The band of the Si-O stretch of OH bonded to Si (mixed with the bend of OH bonded to Si; motion of the slab's own bonds; 8 modes per cell) at the reacting site before the step O-H* + HfI4 → O-HfI3* + HI on low-cristobalite SiO<sub>2</sub>(101) (single-silanol coverage: 4.9 nm⁻²) (cell area 1.6 nm²) was studied in DFT (PBEsol), where its average length of the stretching bonds equals 1.641 Å.
The band of the symmetric C-H stretch of CH3 bonded to C (one mode per cell) at the reacting site after the step O-SiMe3* + ZnEt2 → O-ZnEt* + SiMe3Et (earlier: SiMe3(NMe2) binds at O-H and loses NMe2 as HNMe2) on surface-hydroxylated α-Al<sub>2</sub>O<sub>3</sub>(0001) with bridge-bonded OH at an areal density of 15.3 nm⁻² (cell area 1.4 nm²) was studied in DFT (PBEsol) (remark: another conformer than in r2SCAN+rVV10; the product may have lower forms), where its average length of the stretching bonds equals 1.106 Å.
The band of the antisymmetric Si-C stretch of CH3 bonded to Si (mixed with the rock of CH3 bonded to Si; 2 modes per cell) at the reacting site after the step O-H* + SiMe3(NMe2) → O-SiMe3* + HNMe2 on Si(111), with one OH on each top Si atom (1.2 nm² cell) was studied in DFT (PBEsol) (remark: an idealized termination; the product may have lower forms), where its average length of the stretching bonds equals 1.867 Å.
The band of the antisymmetric Si-N stretch of NH bonded to two Si (one mode per cell) at the reacting site after the step N-H* + SiH3(NiPr2) → N-SiH3* + HNiPr2 on β-Si3N4(0001) with 6.0 NH2 and 6.0 NH per nm² (1.5 nm² cell) was studied in r2SCAN+rVV10 (remark: the product may have lower forms), where its average length of the stretching bonds equals 1.713 Å, its Cartesian interatomic force constant along the bond equals 21.6 eV/Å² and its contribution of the assigned motion to the band equals 74 %.